amorphous InGaZnO4 cooled from the melt at 3 K/ps, O atom (bonded to 2 In and 2 Zn; 2.83 Å from the defect) at interstitial H (charge +1; as a hydroxyl; nearest metals Zn at 2.3 Å, Ga at 2.4 Å, In at 2.5 Å, In at 2.8 Å and Zn at 3.0 Å) by r²SCAN (remark: such values missed their lab check; a learned potential made the glass; includes a lasting rearrangement of the glass; the sign means little, as η is near 1) => oxygen-17 quadrupolar coupling C_Q -2.57 MHz, ηQ 0.99